Task: estimate the PBEsol + Boltzmann transport result for Al-terminated C2/m CuAl(001) roughened by 0.5 monolayer of its own atoms on random lattice sites (mean of 2 samples, cut with its top layer 0.22 Å above the next (Al) layer, termination variant 1, 146 Å² surface cell, cell with β = 125°) (remark: the same calculation in r2SCAN missed its lab check on pure metals; the bare face reconstructs in this cell).
Answer: surface diffuseness 1 − p (0 = fully specular) 0.863, thickness-normalized surface resistivity contribution, Δρ·t per surface, thick film, current-direction average 20.02 μΩ cm nm, (ρ_film − ρ0)·t/2 for a thick film with two identical surfaces, j ∥ [010] 15.98 μΩ cm nm and (ρ_film − ρ0)·t/2 for a thick film with two identical surfaces, j ∥ [100] 24.06 μΩ cm nm

Q: What does r2SCAN meta-GGA give for interstitial fluorine diffusion in hafnium nitride (HfN) [Fm-3m] (at the top of the highest barrier on the 3D diffusion pathway, 2 Hf and 2 N neighboring F)?
A: The partial charge on fluorine from Bader analysis is -0.80 e and the Bader atomic volume of fluorine is 7.8 Å3.

Task: estimate the transition-state theory on optB88-vdW//r2SCAN+rVV10 result for the reaction HfCp2Me2 → Hf(C5H5)2Me* + Me* (HfCp2Me2 = bis(cyclopentadienyl)dimethylhafnium) on bare Cu(111) surface (0.88 nm² supercell, gas pressure 10 Pa) (remark: r2SCAN+rVV10 missed its lab check on sticking probabilities; a lower path may exist; the product can fall back, so it assumes a further step that takes 1 s; with estimated vibrations).
Answer: log10 of the site-normalized net reaction rate in s⁻¹ at 150 °C, with competing channels neglected -7.7, log10 of the site-normalized net reaction rate in s⁻¹ at 250 °C, with competing channels neglected -9.0, log10 of the site-normalized net reaction rate in s⁻¹ at 350 °C, with competing channels neglected -9.8 and log10 of the site-normalized net reaction rate in s⁻¹ at 450 °C, with competing channels neglected -10.4

Q: What does transition-state theory on CCSD(T)//PBE0-D3(BJ) give for the gas-phase reaction IrCl3 + NH3 → IrCl2(NH2) + HCl (remark: not checked against measurements; the program warned about an electronic state; a large T1 diagnostic; the products need a change of spin; the barrier from the reactants' complex may be much higher)?
A: The lg(k′/s⁻¹) at 200 °C and 100 Pa coreactant partial pressure, pseudo-first-order is 3.6, the lg(k′/s⁻¹) at 300 °C and 100 Pa coreactant partial pressure, pseudo-first-order is 3.5 and the lg(k′/s⁻¹) at 400 °C and 100 Pa coreactant partial pressure, pseudo-first-order is 3.5.

Task: estimate the transition-state theory on rev-vdW-DF2 with r2SCAN+rVV10's prefactor result for a single Cu adatom on one-layer MoTe2 (remark: the same calculation in r2SCAN+rVV10 missed its lab check on barriers).
Answer: hopping rate per path in the easiest direction at 25 °C 1.2e+09 s⁻¹, hopping rate per path in the easiest direction at 100 °C 6.7e+09 s⁻¹, hopping rate per path in the easiest direction at 250 °C 4.7e+10 s⁻¹ and hopping rate per path in the easiest direction at 400 °C 1.4e+11 s⁻¹

Q: What does PBEsol ΔSCF on r2SCAN+rVV10 geometries give for a surface Ta atom (bonded to 5 N, and to O of the adsorbate; 0.5 Å below the adsorbate-free surface's top heavy atom; one of 2 alike) beside intact adsorbed O2 on distorted form of the adsorbate-free c-TaN(100) surface (surface coverage 0.65 nm⁻²) (remark: its lab check passed, but had no case like this; the thin slab distorts; the surface is metastable, as it has a lower form; the slab is probably too thin, so it may be 0.4 eV off; its calibration, in a metal, may not carry over; at best metastable, as a reacted form is lower)?
A: The binding energy of the Ta 4f7/2 photoemission line (zero at the Fermi level, calibrated using one measured line) is 23.71 eV.

Q: What does DD-PBE0 give for one absorbed water molecule (undissociated or split into a hydroxyl pair) in amorphous InGaZnO4 at a reduced mass density of 5.53 g/cm³ (at a site beside a void where it rests at charge 0 as two hydroxyls, with O bonded to Ga at 1.94 Å, In at 2.27 Å, and O bonded to Zn at 1.94 Å, In at 2.09 Å) (remark: a learned potential made the glass; not checked against measurements, and a related check on crystals missed; one site in one model)?
A: The energy of the hydroxyl pair with respect to the undissociated molecule is -0.56 eV.

Q: What does r2SCAN on HSE06 geometries give for the V_Al defect in wurtzite aluminum nitride (charge -2, spin 1/2, about Cs symmetry, nucleus: Al with 4 N at 1.80 to 1.93 Å, 3.76 Å from the atom with the most spin, mean of 4 alike) (remark: the isotropic part lacks core polarization)?
A: The isotropic hyperfine parameter a for ²⁷Al is -2.38 MHz and the ²⁷Al anisotropic hyperfine constant b (A∥ = a + 2b) is 0.31 MHz.

Task: estimate the RPBE-D3//r2SCAN+rVV10 result for SiCl4-adsorbed fluorinated α-Al2O3(1-102) slab with 8.2 terminal and 8.2 bridging F per nm² (molecular adsorption, coverage 0.82 nm⁻²) (remark: not checked against measurements; the surface is metastable, as it has a lower form; at best metastable, as a reacted form is lower in r2SCAN+rVV10).
Answer: adsorption energy (negative if bound) -1.00 eV

Q: What does ωB97X-D3(BJ) give for the gas-phase oxidative addition CoCp(CO) + SiH2Cl2 → Co(SiH2Cl)CpCl(CO)?
A: The molar reaction entropy ΔrS at T = 298 K and p = 1 bar is -193.2 J/(mol K) and the vibrational zero-point term in ΔrH is 9.8 kJ/mol.

Q: What does RPBE//rev-vdW-DF2 give for the reaction CH3CH2CH3* → CH3CH2CH2* + H* on Si-terminated HfSi(210) (axes b < c < a)?
A: The ETS − E(gas-phase reactant) is 1.43 eV.

Q: What does PBE0-D3(BJ)//ωB97X-D3(BJ) give for TiO(OH)2(g) dissociating to TiO(OH)(g) and OH(g) (remark: not checked against measurements)?
A: The dissociation energy at 0 K is 5.14 eV.